DFT results

Ge2Sc2Te5 [P-3m1, trigonal], ε_biax = -2.4% in the (0001) plane by DFT (LDA) → energy relative to the unstrained cell 9.862 meV/atom, mean in-plane stress, positive in tension -2.511 GPa
Fe2W [P63/mmc, hexagonal], shear strain of +1.2% between the [0001] and [1-100] directions by EAM (force field) → energy relative to the unstrained cell 0.518 meV/atom, shear stress 1.081 GPa
brookite (TiO2), +1.5% [010] uniaxial strain by PET-OMAD-S+D3(BJ) (machine-learned potential) → energy relative to the unstrained cell 1.161 meV/atom, uniaxial stress, positive in tension 2.455 GPa
Li4BaN2 [I41/amd, tetragonal], ε_biax = -0.5% in the (110) plane by PBE+D3(BJ) → energy relative to the unstrained cell 0.219 meV/atom, mean in-plane stress, positive in tension -0.482 GPa
monoclinic HfO2 [P21/c], -1.2% biaxial strain in the (001) plane by DFT (PBEsol) → energy relative to the unstrained cell 4.716 meV/atom, mean in-plane stress, positive in tension -5.431 GPa
wurtzite GaP, ε_biax = +0.75% in the (0001) plane by GFN1-xTB (tight binding) → energy relative to the unstrained cell 1.207 meV/atom, mean in-plane stress, positive in tension 1.134 GPa
half-Heusler LuNiSb, ε_biax = +3.6% in the (111) plane by DFT (LDA) → energy relative to the unstrained cell 30.36 meV/atom, mean in-plane stress, positive in tension 7.132 GPa
Cu3Te2 [P4mm, tetragonal], ε_biax = +3% in the (001) plane by PET-OMat-S (machine-learned potential) → energy relative to the unstrained cell 8.793 meV/atom, mean in-plane stress, positive in tension 2.288 GPa
PtS [P42/mmc], +1.5% biaxial strain in the (001) plane by GFN1-xTB (tight binding) (remark: doubtful: it relaxed to a cell whose proportions differ from the given one's by over 8%) → energy relative to the unstrained cell 2.010 meV/atom, mean in-plane stress, positive in tension 1.199 GPa
SrCaRu2O6 [Amm2], -3% uniaxial strain along [010] by MACE-MPA-0 (machine-learned potential) → energy relative to the unstrained cell 7.398 meV/atom, uniaxial stress, positive in tension -6.243 GPa
CdZnTi2O6 [R3, rhombohedral], ε_biax = +1% in the (0001) plane by DFT (LDA) → energy relative to the unstrained cell 2.634 meV/atom, mean in-plane stress, positive in tension 3.933 GPa
GeBi2S2Te2, sheet, +3.2% uniaxial strain in its plane, at right angles to a shortest lattice vector by PET-OMat-S (machine-learned potential) → energy relative to the unstrained cell 2.919 meV/atom, uniaxial stress, positive in tension 1.337 N/m
InGaAlN3 [Cm, monoclinic], ε_biax = -1.5% in the (001) plane by DFT (PBEsol) → energy relative to the unstrained cell 5.514 meV/atom, mean in-plane stress, positive in tension -4.736 GPa
Zn3Ga2O6 [R3m], +1.5% shear strain between [11-20] and [1-100] by MACE-MPA-0 (machine-learned potential) → energy relative to the unstrained cell 0.294 meV/atom, shear stress 0.542 GPa
ScAlSi2O7 [C2, monoclinic], ε_biax = -1.5% in the (100) plane by SevenNet-l3i5 (machine-learned potential) → energy relative to the unstrained cell 3.672 meV/atom, mean in-plane stress, positive in tension -3.675 GPa
HfSn3S8, two-dimensional structure, biaxial in-plane strain ε = +1% by DFT (PBEsol) → energy relative to the unstrained cell 1.914 meV/atom, mean in-plane stress, positive in tension 0.842 N/m